DFT results

LiAl(CN2)2 (space group Pbcn) by GW (G₀W₀@r²SCAN) => computed Eg 6.34 eV
NiRh14Al (space group P4/mmm) by r2SCAN meta-GGA => Ni local moment 0.94 μB
orthorhombic Cs5OCl2F (space group Cmc2_1) by r²SCAN+rVV10 => DOS effective mass md* of the conduction band 0.42 m₀, effective DOS Nc (T = 300 K) 6.8e+18 cm⁻³, gap to the next-higher conduction band 0.59 eV, effective mass of a hole (m*h) 8.3 m₀, hole DOS effective mass 13 m₀, VB effective density of states at room temperature 1.1e+21 cm⁻³
tetragonal La-Rh-Zn-Ga compound La2Rh3ZnGa4 (space group P-4m2) by r2SCAN meta-GGA => spectral reflectance R(λ) at 450 nm 55 %, spectral reflectance R(λ) at 550 nm 59 %, spectral reflectance R(λ) at 633 nm 57 %, spectral reflectance R(λ) at 650 nm 57 %